DFT results

| Crystal | Symmetry | Case | experiment | Method | Remark | Result |
|---|---|---|---|---|---|---|
| Ca4CdAg3 | Im-3m | - | - | r2SCAN+SOC | doubtful: it includes the strain energy of another functional's geometry | formation energy -0.3 eV/atom |
| ordered PbSe<sub>0.5</sub>Te<sub>0.5</sub> | P2/m, #10 | - | - | DD-r2SCANH | - | computed gap between filled and empty levels 0.906 eV |
| Ga<sub>6</sub>Al<sub>2</sub>P<sub>3</sub>As<sub>5</sub> | Pm, #6 | neutral vacancy on the arsenic sublattice (site 1 of 5), 32-atom cell | - | hybrid DFT (HSE06) | doubtful: the run may have ended in a false, metastable or unconverged electronic or spin state | computed widest gap near the Fermi level 0.576 eV; net spin moment of the cell 0.000 μB; largest spin moment on one atom 0.000 μB |
| CV<sub>2</sub> | Pbcn, #60 | - | CV2 (phase not stated): formation enthalpy -147.5 kJ/mol (298 K) | DFT (r2SCAN) | - | formation energy -0.6 eV/atom |
| TlMnAsI6 | P312 | neutral As interstitial, 27-atom cell, from the pure elements | - | MACE-MPA-0 (machine-learned potential) | - | formation energy 0.9 eV |
| YGa<sub>2</sub>AlN<sub>4</sub> | Pmm2, #25 | - | - | WC | - | computed band gap 1.6 eV |
| AlB2-type TiB<sub>2</sub> | P6/mmm, #191 | strontium substituting for titanium, 1 in 8 | - | DFT (LDA) | - | density of states within about 0.4 eV of the Fermi level 0.193 states/eV per atom |
| SrHN(110) surface | I4mm, #107 | 13.2 Å film | - | HISS | - | electron affinity 0.9 eV |
| Ag3PS4 | Pmn21 | Cr substituting for Ag (site 1 of 2), 1 in 12 | - | PET-OMat-S+D3(BJ) (machine-learned potential) | - | substitution energy 0.2 eV |
| ordered In<sub>0.875</sub>Al<sub>0.125</sub>Sb | P1, #1 | - | - | optPBE-vdW | - | computed gap between filled and empty levels 0.000 eV |
| Sr<sub>2</sub>CaAu<sub>2</sub> | P4/mbm, #127 | cadmium substituting for calcium, 1 in 6 | - | hybrid DFT (HSE06) | - | density of states within about 0.4 eV of the Fermi level 0.497 states/eV per atom |
| LaYInGa | P4mm, #99 | - | - | r2SCAN+SOC | - | density of states within about 0.2 eV of the Fermi level 0.562 states/eV per atom; mean Fermi velocity 4.070 10⁵ m/s |
| Cd3Hg2S2Te3 | R3m | (11-20) surface, 8.8 Å film | - | r2SCAN+D3(BJ) | - | electron affinity 4.1 eV |
| Ta3NbS8 | R-3m | - | - | mBEEF | - | density of states within about 0.4 eV of the Fermi level 0.471 states/eV per atom |
| In<sub>2</sub>GaSe<sub>2</sub>S | P3m1, #156 | neutral indium antisite on the gallium site (site 1 of 2), 36-atom cell | - | HSE06+D3(BJ) | - | computed widest gap near the Fermi level 1.417 eV; computed gap between filled and empty levels 1.417 eV |
| Zr2TeSe | Pmc21 | - | - | mBEEF | doubtful: the cell and its end members may not have kept one structure | energy of mixing from ZrTe and ZrSe in the Pnma structure 35.72 meV/atom |
| Mo8Cr | I4/mmm | - | - | hybrid DFT (HSE06) | - | volume 15 Å³/atom |
| half-Heusler ThRhSb | - | - | - | r2SCAN+SOC | - | volume 25 Å³/atom |
| Ni<sub>2</sub>Si(010) surface | Pmmn, #59 | 9.4 Å film | bulk Ni2Si (Pnma): band gap 0 eV (metallic, no gap) | r2SCAN+rVV10 | - | computed band gap 0.0 eV |
| RuAgBi<sub>2</sub>O<sub>6</sub> | R3, #146 | neutral fluorine interstitial defect, 30-atom cell, from the pure elements | - | DFT (PBEsol) | doubtful | formation energy -1.6 eV |
| CsNaSb | I4/mmm, #139 | arsenic substituting for antimony, 1 in 10 | - | DFT (PBEsol) | - | density of states within about 0.4 eV of the Fermi level 0.260 states/eV per atom |
| Ti5WCo4 | P4/mmm | (110) surface, 8.5 Å film | - | DFT (PBEsol) | - | density of states within about 0.2 eV of the Fermi level 0.968 states/eV per atom |
| Pt<sub>4</sub>SSe<sub>4</sub>Te<sub>3</sub> | Pm, #6 | neutral vacancy on the platinum sublattice (site 4 of 4), 24-atom cell, from the pure elements | - | hybrid DFT (HSE06) | doubtful: it includes the strain energy of another functional's geometry | formation energy 3.2 eV |
| NbCoB2 | Pnma | Rh substituting for Co, 1 in 8 | - | DFT (r2SCAN) | - | substitution energy 0.5 eV |